DFT (r2SCAN) predicts that TiAuGaAl [Pmmm] has an interband imaginary permittivity ε″ at 0.5 eV of 24, an interband imaginary permittivity ε″ at 0.75 eV of 18, an interband imaginary permittivity ε″ at 1 eV of 20, an interband imaginary permittivity ε″ at 1.25 eV of 23, an interband imaginary permittivity ε″ at 1.5 eV of 21 and an interband imaginary permittivity ε″ at 2 eV of 17.
DFT (r2SCAN) gives Mo2RuSi [Immm] an interband imaginary permittivity ε″ at 3 eV of 27 and an interband imaginary permittivity ε″ at 5 eV of 15.
DFT (r2SCAN) gives WRu5Si4 [P4/mmm] an interband imaginary permittivity ε″ at 3 eV of 18 and an interband imaginary permittivity ε″ at 5 eV of 11.
DFT (r2SCAN) gives LaPtAlSi2 [I4mm] an interband imaginary permittivity ε″ at 3 eV of 15 and an interband imaginary permittivity ε″ at 5 eV of 7.3.
DFT (r2SCAN) predicts that Rh5Zn [Cmmm] has an interband imaginary permittivity ε″ at 0.5 eV of 213, an interband imaginary permittivity ε″ at 0.75 eV of 127, an interband imaginary permittivity ε″ at 1 eV of 90, an interband imaginary permittivity ε″ at 1.25 eV of 66, an interband imaginary permittivity ε″ at 1.5 eV of 50 and an interband imaginary permittivity ε″ at 2 eV of 30.
DFT (r2SCAN) predicts that BaSi [Pnma] has an interband imaginary permittivity ε″ at 0.5 eV of 8.6, an interband imaginary permittivity ε″ at 0.75 eV of 13, an interband imaginary permittivity ε″ at 1 eV of 15, an interband imaginary permittivity ε″ at 1.25 eV of 11, an interband imaginary permittivity ε″ at 1.5 eV of 12 and an interband imaginary permittivity ε″ at 2 eV of 9.4.
DFT (r2SCAN) gives Ti3Au2Ga [P4/mmm] an interband imaginary permittivity ε″ at 3 eV of 11 and an interband imaginary permittivity ε″ at 5 eV of 11.
DFT (r2SCAN) gives Ca2PtCu3Ge4 [P-4m2] an interband imaginary permittivity ε″ at 3 eV of 8.0 and an interband imaginary permittivity ε″ at 5 eV of 7.8.
DFT (r2SCAN) gives BaRhPt2In4 [R-3m] an interband imaginary permittivity ε″ at 0.5 eV of 27, an interband imaginary permittivity ε″ at 0.75 eV of 36, an interband imaginary permittivity ε″ at 1 eV of 29, an interband imaginary permittivity ε″ at 1.25 eV of 24, an interband imaginary permittivity ε″ at 1.5 eV of 19 and an interband imaginary permittivity ε″ at 2 eV of 12.
DFT (r2SCAN) gives Ca2NiZn7 [P-4m2] an interband imaginary permittivity ε″ at 3 eV of 4.9 and an interband imaginary permittivity ε″ at 5 eV of 4.8.
DFT (r2SCAN) gives VRu3Ga2 [P4/mmm] an interband imaginary permittivity ε″ at 0.5 eV of 29, an interband imaginary permittivity ε″ at 0.75 eV of 24, an interband imaginary permittivity ε″ at 1 eV of 16, an interband imaginary permittivity ε″ at 1.25 eV of 19, an interband imaginary permittivity ε″ at 1.5 eV of 23 and an interband imaginary permittivity ε″ at 2 eV of 34.
DFT (r2SCAN) predicts that Cu5In [C2/m] has an interband imaginary permittivity ε″ at 0.5 eV of 32, an interband imaginary permittivity ε″ at 0.75 eV of 8.5, an interband imaginary permittivity ε″ at 1 eV of 3.6, an interband imaginary permittivity ε″ at 1.25 eV of 2.0, an interband imaginary permittivity ε″ at 1.5 eV of 1.4 and an interband imaginary permittivity ε″ at 2 eV of 1.9.
DFT (r2SCAN) gives Fe [Cmcm] an interband imaginary permittivity ε″ at 3 eV of 14 and an interband imaginary permittivity ε″ at 5 eV of 5.8.
DFT (r2SCAN) gives Mo4Ir5Zn [P4/mmm] an interband imaginary permittivity ε″ at 3 eV of 26 and an interband imaginary permittivity ε″ at 5 eV of 12.
DFT (r2SCAN) predicts that Y2Zn2Al [Cmmm] has an interband imaginary permittivity ε″ at 3 eV of 12 and an interband imaginary permittivity ε″ at 5 eV of 7.4.
DFT (r2SCAN) predicts that YIrB [P-6m2] has an interband imaginary permittivity ε″ at 3 eV of 14 and an interband imaginary permittivity ε″ at 5 eV of 7.6.
r2SCAN+rVV10 predicts that Y4InTe2 [Cmcm] has an interband imaginary permittivity ε″ at 0.5 eV of 55, an interband imaginary permittivity ε″ at 0.75 eV of 25, an interband imaginary permittivity ε″ at 1 eV of 17, an interband imaginary permittivity ε″ at 1.25 eV of 12, an interband imaginary permittivity ε″ at 1.5 eV of 15 and an interband imaginary permittivity ε″ at 2 eV of 10.
DFT (r2SCAN) predicts that Sc2CoZnC [P4/mmm] has an interband imaginary permittivity ε″ at 3 eV of 12 and an interband imaginary permittivity ε″ at 5 eV of 6.7.
DFT (r2SCAN) gives Ir2ZnB [Cmcm] an interband imaginary permittivity ε″ at 3 eV of 13 and an interband imaginary permittivity ε″ at 5 eV of 8.9.
DFT (r2SCAN) gives Ca2RhAuN [P4/mmm] an interband imaginary permittivity ε″ at 3 eV of 5.8 and an interband imaginary permittivity ε″ at 5 eV of 3.9.
DFT (r2SCAN) gives BaIn [I4/mmm] an interband imaginary permittivity ε″ at 0.5 eV of 35, an interband imaginary permittivity ε″ at 0.75 eV of 29, an interband imaginary permittivity ε″ at 1 eV of 20, an interband imaginary permittivity ε″ at 1.25 eV of 25, an interband imaginary permittivity ε″ at 1.5 eV of 24 and an interband imaginary permittivity ε″ at 2 eV of 12.
r2SCAN+rVV10 predicts that La2SbN [P4/nmm] has an interband imaginary permittivity ε″ at 0.5 eV of 5.1, an interband imaginary permittivity ε″ at 0.75 eV of 4.8, an interband imaginary permittivity ε″ at 1 eV of 4.1, an interband imaginary permittivity ε″ at 1.25 eV of 4.4, an interband imaginary permittivity ε″ at 1.5 eV of 5.2 and an interband imaginary permittivity ε″ at 2 eV of 6.7.
DFT (r2SCAN) gives Pd2Ag [I4/mmm] an interband imaginary permittivity ε″ at 0.5 eV of 53, an interband imaginary permittivity ε″ at 0.75 eV of 48, an interband imaginary permittivity ε″ at 1 eV of 37, an interband imaginary permittivity ε″ at 1.25 eV of 26, an interband imaginary permittivity ε″ at 1.5 eV of 24 and an interband imaginary permittivity ε″ at 2 eV of 16.
DFT (r2SCAN) gives Sc2SbS [Pnma] an interband imaginary permittivity ε″ at 3 eV of 9.5 and an interband imaginary permittivity ε″ at 5 eV of 7.8.
DFT (r2SCAN) gives V3Mo7 [C2/m] an interband imaginary permittivity ε″ at 3 eV of 23 and an interband imaginary permittivity ε″ at 5 eV of 16.
DFT (r2SCAN) gives β-GdH2 an interband imaginary permittivity ε″ at 3 eV of 4.6 and an interband imaginary permittivity ε″ at 5 eV of 4.2.
DFT (r2SCAN) predicts that Lu2Pd2In [P4/mbm] has an interband imaginary permittivity ε″ at 3 eV of 9.8 and an interband imaginary permittivity ε″ at 5 eV of 6.3.
DFT (r2SCAN) gives Sc3MgC [P63/mmc] an interband imaginary permittivity ε″ at 0.5 eV of 45, an interband imaginary permittivity ε″ at 0.75 eV of 41, an interband imaginary permittivity ε″ at 1 eV of 29, an interband imaginary permittivity ε″ at 1.25 eV of 17, an interband imaginary permittivity ε″ at 1.5 eV of 13 and an interband imaginary permittivity ε″ at 2 eV of 13.
DFT (r2SCAN) predicts that La2FeN2 [I4/mmm] has an interband imaginary permittivity ε″ at 3 eV of 6.9 and an interband imaginary permittivity ε″ at 5 eV of 6.5.
DFT (r2SCAN) gives W2AlGe3 [P4mm] an interband imaginary permittivity ε″ at 0.5 eV of 23, an interband imaginary permittivity ε″ at 0.75 eV of 14, an interband imaginary permittivity ε″ at 1 eV of 12, an interband imaginary permittivity ε″ at 1.25 eV of 10, an interband imaginary permittivity ε″ at 1.5 eV of 11 and an interband imaginary permittivity ε″ at 2 eV of 21.
DFT (r2SCAN) gives Sr2Rh2Sn [Fdd2] an interband imaginary permittivity ε″ at 0.5 eV of 47, an interband imaginary permittivity ε″ at 0.75 eV of 37, an interband imaginary permittivity ε″ at 1 eV of 22, an interband imaginary permittivity ε″ at 1.25 eV of 20, an interband imaginary permittivity ε″ at 1.5 eV of 23 and an interband imaginary permittivity ε″ at 2 eV of 15.
DFT (r2SCAN) gives Zr2TiIr2 [Immm] an interband imaginary permittivity ε″ at 0.5 eV of 80, an interband imaginary permittivity ε″ at 0.75 eV of 52, an interband imaginary permittivity ε″ at 1 eV of 34, an interband imaginary permittivity ε″ at 1.25 eV of 30, an interband imaginary permittivity ε″ at 1.5 eV of 22 and an interband imaginary permittivity ε″ at 2 eV of 22.